Computed values

slab model of the tetragonal Hf0.5Zr0.5O2 (001) surface (P42/nmc, free-standing, 6 cation layers), indexed on a 3.6 × 3.6 × 5.2 Å cell, Hf and Zr in alternate planes, with 1 × (3 O replaced by 2 N) on each face per 26 Å² cell by one-shot HSE06 on r2SCAN+rVV10 orbitals and geometries (remark: not checked against measurements; the film left that phase as it relaxed, and what it became depends on the search) -> surface excess energy per unit area, averaged over the top and bottom surfaces and referenced to the crystal and free NH3 and H2O at 0 K 4.255 J m⁻², excess energy over the bulk monoclinic (P21/c) polymorph and free NH3 and H2O molecules at 0 K 1260.2 meV per cation, net energy cost per swap of 3 O in the bare film for 2 N, supplied by NH3 with loss of H2O (negative if downhill) 4.732 eV
a free-standing (101) film of 8 cation layers cut from polar orthorhombic (Pca21) HfO2, polar axis c, with 3 × (O replaced by NH) on each face per 36 Å² cell by r2SCAN on r2SCAN+rVV10 geometries (remark: not checked against measurements; includes the effect of the field from its faces' net charge; it may have no barrier to the lower form; only metastable) -> surface excess energy per unit area, averaged over the top and bottom surfaces and referenced to the crystal and free NH3 and H2O at 0 K 3.337 J m⁻², excess energy over the bulk monoclinic (P21/c) polymorph and free NH3 and H2O molecules at 0 K 1009.1 meV per cation, reaction energy relative to the bare film per O replaced by NH, with NH3 consumed and H2O released (negative if favorable) 0.938 eV